crystal  case  method  average Si–O bond length over 3 bonds to the defect Si [angstrom]
theta-Al₂O₃  pair made of Si incorporated on the Al sublattice and a vacant O site, net charge 0, oxygen site of coordination number 3, defect symmetry C1  PBEsol at r²SCAN's lattice  1.738